{"formula": "Mg₂Cd₂HgSe₅", "sg": "P3m1", "case": "-1.5% (112̄0) biaxial strain", "xc": "MACE-MPA-0 (machine-learned potential)", "E_strained − E_unstrained [meV atom⁻¹]": 2.386, "mean in-plane stress σ_∥ (positive = tensile) [GPa]": -0.856}
{"formula": "Pb₂TiSnO₆", "sg": "I4mm", "xc": "PBE", "electron band mass [m₀]": 0.74}
{"formula": "Zr₂OsCu", "sg": "P4/mmm", "case": "+0.8% [110] uniaxial strain", "xc": "SevenNet-l3i5 (machine-learned potential)", "E_strained − E_unstrained [meV atom⁻¹]": 0.402, "axial stress under uniaxial loading (tensile positive) [GPa]": 0.912}
{"formula": "CoPt₂Cu", "sg": "R3̄m", "xc": "PET-OMat-S (machine-learned potential)", "enthalpy of formation [eV atom⁻¹]": -0.10}
{"formula": "LiSrGaP₂", "sg": "I4̄m2", "case": "-2% [110] uniaxial strain", "xc": "PBEsol", "calculated E_g^dir [eV]": 0.839}
{"formula": "Na4LiBr5", "sg": "I4/mmm", "case": "-0.5% uniaxial strain along [001]", "xc": "r2SCAN", "E_strained − E_unstrained [meV atom⁻¹]": 0.090, "axial stress under uniaxial loading (tensile positive) [GPa]": -0.228}
{"formula": "GaAl7", "sg": "Cmmm", "case": "-1% uniaxial strain along [010]", "xc": "PBEsol", "volume per atom [Å³ per atom]": 16.3}
{"formula": "VOF", "sg": "R3̄", "xc": "PBE", "net magnetic moment μ [Bohr magnetons per atom]": 0.67}